Q: What does DFT (PBEsol) give for NiBi2 (C2/m) (at 0.5 GPa)?
A: The DOS within ~0.2 eV of E<sub>F</sub> is 0.449 states/eV per atom.

Task: estimate the SevenNet-l3i5 (machine-learned potential) result for Cd<sub>2</sub>RbBO<sub>3</sub>Cl<sub>2</sub> (R32, #155).
Answer: Voigt–Reuss–Hill shear modulus 8.45 GPa, Hill-averaged Young's modulus 22.19 GPa, c<sub>11</sub> 51.94 GPa, c<sub>12</sub> 20.93 GPa, c<sub>13</sub> 11.70 GPa and c<sub>33</sub> 17.41 GPa

Task: estimate the DFT (r2SCAN) result for palmierite-type V<sub>2</sub>Ba<sub>3</sub>O<sub>8</sub> (-1.5% strain applied along the [1-100] axis) (remark: without LO-TO splitting).
Answer: highest Γ-point phonon frequency 872 1/cm

Task: estimate the HSE12 result for Au6LiAg (Cmmm).
Answer: volume 17.1 A^3/atom

Task: estimate the SCAN+rVV10 result for MnCr2Se4 (P-1).
Answer: effective mass of electrons 0.82 m_e

Q: What does hybrid DFT (HSE06) give for InRh<sub>2</sub>Mg (P4/mmm, #123)?
A: The lowest optical-branch frequency at the BZ center (negative for an imaginary mode) is 104.9 1/cm.

Task: estimate the DFT (PBEsol) result for YCuSrSe<sub>3</sub> (P2<sub>1</sub>/m, #11).
Answer: lowest optical-branch frequency at the BZ center (negative for an imaginary mode) 49.44 1/cm

Task: estimate the PET-OMat-S+D3(BJ) (machine-learned potential) result for VTa<sub>3</sub>O<sub>10</sub> (P1, #1).
Answer: bulk modulus B 125 GPa

Q: What does DFT (r2SCAN) give for GaAl3N4 (P-4m2) (-2.4% biaxial strain in the (001) plane)?
A: The strain energy is 12.25 meV/atom and the average in-plane normal stress (+ tensile, − compressive) is -7.737 GPa.

Task: estimate the DFT (PBEsol) result for ordered WZr<sub>0.5</sub>Ti<sub>0.5</sub>N<sub>2</sub> (P3m1, #156).
Answer: volume 10.2 A^3/atom

Q: What does DD-RSH-CAM give for pyrochlore Lu2Ti2O7 (Fd-3m) (+0.5% uniaxial strain along [001])?
A: The computed minimum direct energy gap is 5.508 eV.

Q: What does TM give for ScFe<sub>2</sub>MoN (P4/mmm, #123)?
A: The formation energy from the elements is -0.18 eV/atom.

Task: estimate the DFT (r2SCAN) result for C11b AlCr<sub>2</sub> (-1% strain applied along the [100] axis) (remark: without LO-TO splitting).
Answer: highest Γ-point phonon frequency 407 1/cm

Task: estimate the DFT (PBEsol) result for ordered K<sub>0.5</sub>Rb<sub>0.5</sub>TlO (Cm, #8) (-2.4% isotropic strain within the (010) plane).
Answer: volume 23.3 A^3/atom

Task: estimate the PET-OMAD-S (machine-learned potential) result for Ga<sub>2</sub>SeI<sub>4</sub> (I4/mmm, #139).
Answer: bulk modulus B 18 GPa

Task: estimate the MN12-SX result for K3TaS2Se2 (Fmm2) (on the lattice of Rb3TaS2Se2).
Answer: computed E<sub>gap</sub> 2.94 eV